DFT results

| crystal | symmetry | system | functional | zero phonon line (hole capture at charge 0) [eV] | relaxation energy (hole capture at charge 0) [eV] | mean phonon energy (hole capture at charge 0) [meV] | lower bound on the Huang Rhys factor (hole capture at charge 0) | classical barrier to nonradiative capture (hole capture at charge 0) [eV] | emission peak if radiative (hole capture at charge 0) [eV] |
|---|---|---|---|---|---|---|---|---|---|
| Al2Si2O7 | C2/c | Si on Al's site | r2SCAN with HSE06 band edges | 6.25 | 2.46 | 75 | 32.8 | 1.46 | 3.79 |